{"compound": "HfZr3Ge2N2", "space_group": "P3m1, #156", "method": "vdW-DF-cx", "DOS within ~0.2 eV of EF [states/eV per atom]": 0.407}
{"compound": "Ta2Pt", "space_group": "I4/mmm, #139", "method": "PBEsol", "volume per atom [Å³/atom]": 16.6}
{"compound": "BaIn2P2", "space_group": "R-3m, #166", "method": "PET-OMat-S (machine-learned potential)", "GH [GPa]": 30.12, "isotropic Young's modulus in the Voigt–Reuss–Hill (VRH) scheme [GPa]": 74.06, "elastic stiffness c11 [GPa]": 87.66, "elastic stiffness c12 [GPa]": 18.33, "elastic stiffness c13 [GPa]": 27.23, "elastic stiffness c33 [GPa]": 90.68}
{"compound": "KSiH3", "space_group": "P21/m, #11", "method": "r2SCAN", "⟨dNN⟩ (K site, 9-fold coordination) [Å]": 2.852}